Compound  Case  Functional  Remark  Electronic free-energy difference ΔF from the AbA BcB configuration at 3×10¹³ holes/cm² [meV per unit cell]  Electronic free-energy difference ΔF from the AbA BcB configuration at 1×10¹³ holes/cm² [meV per unit cell]  Electronic free-energy difference ΔF from the AbA BcB configuration at 0.3×10¹³ holes/cm² [meV per unit cell]  Electronic free energy relative to AbA BcB stacking with no carriers [meV per unit cell]  Fel − Fel(AbA BcB) at 0.3×10¹³ electrons per cm² [meV per unit cell]  Fel − Fel(AbA BcB) at 1×10¹³ electrons per cm² [meV per unit cell]
bilayer of MoSSe (Se-Mo-S from the bottom) on MoSSe (S-Mo-Se from the bottom) midway between AbA BcB and AbA CaC stacking  stacking order: bottom → top, anions: uppercase, doping: symmetric dual gate, carrier temperature: 300 K, geometry: fixed  DFT-LDA  not checked against measurements  18.52  17.93  17.64  17.50  17.51  17.49
parallel bilayer of WS2 on MoS2 midway between AbA BcB and AbA CaC stacking  sites labeled bottom to top, uppercase for anions, layers strained to the same lattice parameter, carriers induced equally by top and bottom gates, Fermi-Dirac occupations at 300 K, frozen geometry  rev-vdW-DF2  not checked against measurements  16.40  15.72  15.42  15.28  15.34  15.48